Calculations on diethylzinc adsorbed on a full inhibitor layer of aniline (bound by aniline + OH* → C6H6N* + H2O; 4.2 per nm²), less one molecule per cell, on a-HfO<sub>2</sub> (6.7 OH/nm²) (1.19 nm² cell) with transition-state theory on optB88-vdW//r2SCAN+rVV10 (remark: not checked against measurements; one patch of a glass that a learned potential made; with estimated vibrations) yield an Arrhenius parameter E<sub>a</sub> of molecular desorption at 250 °C of 0.71 eV, a 150 °C rate constant for desorption as the intact molecule, as log10(k/s⁻¹) of 8.6, a 250 °C rate constant for desorption as the intact molecule, as log10(k/s⁻¹) of 10.2 and a 350 °C rate constant for desorption as the intact molecule, as log10(k/s⁻¹) of 11.3.
Calculations on MoO2Cl2 adsorbed on a full inhibitor layer of octylphosphonic acid (bound by OctPO3H2 → PC8H18O3* + ½ H2; 5.0 per nm²) on TiN (100), bare (1.78 nm² cell, gas at 10 Pa) with transition-state theory on rev-vdW-DF2//r2SCAN+rVV10 (remark: not checked against measurements; with estimated vibrations) yield a log10 θ<sub>mol</sub>,eq (fractional, non-reactive) at 400 °C of -11.0.